Calculated properties

Compound  Symmetry  System  Functional  Remark  Result
aluminum arsenide  -  nearest-neighbor O(As)–O(As) pair, charge +2, C2v symmetry, atom: one of the defect's two O, with 3 Al as neighbours  DFT (r2SCAN)  further local modes may be missing  on-site force constant (stiffest axis, with all other atoms held) 11.4 eV/Å²; on-site force constant (middle axis, with all other atoms held) 10.0 eV/Å²; on-site force constant (softest axis, with all other atoms held) 6.15 eV/Å²
Zr at the coincidence interface of Ru(0001) with bcc Ta(110)  -  one solute atom per 0.76 nm², matched at 6:5 surface cells, rotated by 19.5°, Ta strained by 0.2% and -1.8%  DFT (r2SCAN)  not checked against measurements; an idealized interface, with no sites tried inside the Ta  segregation energy from a substitutional site in bulk Ru (negative if bound) (most stable site) -0.29 eV
single nickel adatom on copper (110) subjected to 3% in-plane biaxial compression  -  -  r²SCAN+rVV10  this method missed its lab check on metal adatoms  adsorption energy from the free atom (negative if bound) -3.805 eV
sapphire (aluminum oxide)  -  nearest-neighbor C(Al)–Mg(Al) pair, charge +1, spin 1/2, about C1 symmetry, nucleus: O with 2 Al at 1.82 to 1.91 Å and 1 Mg at 1.96 Å, with the most spin  r²SCAN on HSE06 geometries  in a test radical the isotropic part was over 25% off the all-electron value  isotropic ¹⁷O hyperfine coupling a -91.2 MHz; axial ¹⁷O hyperfine coupling b (A∥ = a + 2b) -115 MHz
amorphous In-Ga-Zn oxide (In:Ga:Zn = 1:4:1)  -  Ga atom (bonded to 5 O; to 6 O without the defect; 2.31 Å from the defect) at an O vacancy holding two H (charge 0; as two H on metals; the missing O was bonded to 1 In, 1 Ga and 2 Zn; nearest metals Zn at 1.9 Å, Zn at 2.0 Å, In at 2.2 Å, Ga at 2.3 Å and Ga at 3.6 Å)  LAK on r²SCAN geometries  such values missed their lab check; a learned potential made the glass; includes a lasting rearrangement of the glass  quadrupole coupling C_Q of ⁷¹Ga -9.2 MHz
stack of HfO2 (monoclinic, (010) orientation) between TiN(001) electrodes with its oxygen content raised by 3.7 atoms/nm²  -  O atom (bonded to 1 Si at 1.69 Å and 3 Hf at 2.28 to 2.50 Å; bonded to the added Si; 4.2 Å into the monoclinic HfO2(010) from the electrode's outer plane) at Si on Hf's site (3.6 Å into the monoclinic HfO2(010) from the electrode's outer plane) in a stack  DFT (r2SCAN)  one small model of the interface; includes a wider rearrangement of the stack  Bader charge of O (ground state) -1.55 e; gain of electrons on the atom with a core hole (in the bands within about 1 eV of the Fermi level) 0.00
aluminum nitride  -  nearest-neighbor Sc(Al)–Ti(Al) pair, charge 0, spin 1/2, about Cs symmetry, nucleus: N with 2 Al at 1.85 Å, 1 Sc at 2.03 Å and 1 Ti at 2.03 Å, 2.03 Å from the atom with the most spin  r²SCAN on HSE06 geometries  -  quadrupole coupling eQVzz/h of ¹⁴N -1.06 MHz; net spin on the atom (in its Voronoi cell) 0.037 electrons
cubic ZnS (F-43m) with a 3.12% Br fraction on the S sublattice (8.0×10²⁰ cm⁻³)  -  periodic array of neutral dopants, at the undoped r2SCAN lattice, no spin-orbit coupling  HSE06 on r²SCAN geometries  not checked against measurements  Fermi level above the conduction band edge (undoped host with as many electrons in rigid bands) 1.032 eV; density of states at the Fermi level (undoped host with as many electrons in rigid bands) 2.6e+21 per eV per cm³
reactant complex of the gas-phase abstraction TaH3Cp2 + NH2 → TaH2Cp2 + NH3  -  doublet  ωB97X-D3(BJ)  -  Ta-H distance (bond that the reaction breaks) 1.76 Å; Ta-H Mayer bond order (bond that the reaction breaks) 0.88; N-H distance (bond that the reaction forms) 3.05 Å; N-H Mayer bond order (bond that the reaction forms) 0.00
six-coordinated surface site of ScF3(100)  -  reaction Sc(HCOO)3* → Sc vacancy + Sc(HCOO)3(g) at a top Sc atom (originally bonded to 6 F), 1.62 nm² cell  HSE06-D3(BJ)//r²SCAN+rVV10  not checked against measurements; a state may be metastable; includes a rearrangement of the surface; the vacancy's form may be peculiar to r2SCAN+rVV10  desorption energy of the etch product 5.39 eV
Cl-adsorbed GaAs(110) (θ = 11.8 Cl/nm², initially adsorbate-free surface)  -  reaction 1/2 Cl2(g) → Cl(surface), 1.35 nm² cell  rev-vdW-DF2//r²SCAN+rVV10  r2SCAN+rVV10 missed its lab check on metals; a rebuilt layer, which a real surface needn't reach  mean reaction energy (from 8.9 per nm² up to this coverage) -1.26 eV
Si3H8* → SiH3SiH2SiH2* + H* on Ru/Si-terminated RuSi(110) (CsCl-type) with 7.2 Cl per nm² already adsorbed  -  0.97 nm² cell  rev-vdW-DF2  not checked against measurements; the surface itself rearranges; the layer rearranges into a higher form than its reference, and a lower one may exist; it may split as it lands  reaction energy (each species adsorbed separately) 0.93 eV
germanium-doped Hf0.75Zr0.25O2 in the polar Pca2_1 phase, Ge on 3.12% of cation sites  -  stress-free, one quasi-random Hf23Zr8GeO64 cell, uniform polarization reversal with the polar and spacer layers swapping roles  DFT (LDA)  not checked against measurements  energy of the reversed state relative to the start, with the dopants left in place -1.2 meV per formula unit; spontaneous polarization (half the charge switched along c) 53.3 μC/cm²
PtAl2  Fm-3m  Os migration by the vacancy mechanism, on Al's site, paired with a vacancy of Al  DFT (r2SCAN)  -  Bader charge of Os (at the transition state) -1.07 e; magnetic moment of Os (at the transition state) 0.54 μB; relaxation volume (at the transition state) -1.9 Å³; shortest Os-Pt distance (at the transition state) 2.54 Å; shortest Os-Al distance (at the transition state) 2.56 Å
Si adatom on W(211)  -  -  transition-state theory on r²SCAN+rVV10 with PBEsol's prefactor  this method missed its lab check on barriers; the program warned about an electronic state; the slab's magnetism may be an artefact  rate per path of hopping in the easiest direction (25 °C) 56 s⁻¹; rate per path of hopping in the easiest direction (100 °C) 8900 s⁻¹; rate per path of hopping in the easiest direction (250 °C) 2.9e+06 s⁻¹; rate per path of hopping in the easiest direction (400 °C) 7.1e+07 s⁻¹
single-layer MoS2 with an amorphous HfO2 overlayer  -  O vacancy (charge +2; 3.1 Å into the amorphous HfO2 from the interface; nearest its centre are Hf at 2.1 Å, Hf at 2.2 Å and O at 2.2 Å) in a stack  PBEsol on HSE06+D3(BJ) geometries  atoms' shifts narrowly missed their lab check; one small model of the interface  initial-state O 1s binding-energy shift caused by the defect (mean over 2 atoms 2.8 Å from the defect's centre, the lower in value of 2 sorts there) 0.42 eV; initial-state O 1s binding-energy shift caused by the defect (one atom 2.8 Å from the defect's centre, the higher in value of 2 sorts there) 0.66 eV; initial-state O 1s binding-energy shift caused by the defect (one atom 3.0 Å from the defect's centre) 0.45 eV; initial-state O 1s binding-energy shift caused by the defect (one atom 3.1 Å from the defect's centre) 0.50 eV; initial-state Hf 4f binding-energy shift caused by the defect (one atom 3.2 Å from the defect's centre) 0.34 eV; initial-state O 1s binding-energy shift caused by the defect (one atom 3.3 Å from the defect's centre, the lower in value of 2 sorts there) 0.28 eV